According to r2SCAN, an O atom (of a hydroxyl; neighbours In at 2.15 Å (which has 5 O), In at 2.23 Å (5 O), In at 2.44 Å (6 O); H at 0.983 Å; 0.98 Å from the defect) at interstitial H (charge +1; as a hydroxyl; nearest metals In at 2.6 Å, In at 2.8 Å, In at 2.9 Å, In at 2.9 Å and In at 3.1 Å) in amorphous In-Zn-O with In:Zn = 5:1 (remark: such values missed their lab check; a learned potential made the glass) has a ¹⁷O C_Q of -5.94 MHz and an electric field gradient asymmetry parameter of 0.47. According to HSE06 on r²SCAN geometries, an O atom (bonded to 1 In, 1 Ga and 2 Zn; 3.54 Å from the defect) at an O vacancy (charge 0; the missing O was bonded to 3 In and 1 Ga; nearest metals In at 1.5 Å, Ga at 1.8 Å, In at 2.3 Å, In at 2.4 Å and Zn at 3.0 Å) in amorphous mixed oxide of indium, gallium and zinc in the atomic proportions 3:1:2 (remark: such values missed their lab check; a learned potential made the glass; it may ionize in a larger cell) has a ¹⁷O C_Q of -2.19 MHz. According to r2SCAN, an O atom (bonded to 3 In; 3.58 Å from the defect) at an O vacancy (charge +2; the missing O was bonded to 2 In and 2 Ga; nearest metals Ga at 2.3 Å, In at 2.4 Å, Ga at 2.4 Å, In at 2.4 Å and Ga at 3.3 Å) in amorphous In-Ga-O with In:Ga = 1:2 (remark: such values missed their lab check; a learned potential made the glass) has a ¹⁷O C_Q of 5.93 MHz and an electric field gradient asymmetry parameter of 0.43. According to r²SCAN with semicore states, an O atom (bonded to 2 In and 2 Ga at 1.87 to 2.44 Å) in amorphous mixed oxide of indium, gallium and zinc in the atomic proportions 1:4:1 (pristine structure from quench run 6) (remark: such values missed their lab check; a learned potential made the glass) has a ¹⁷O C_Q of 3.03 MHz.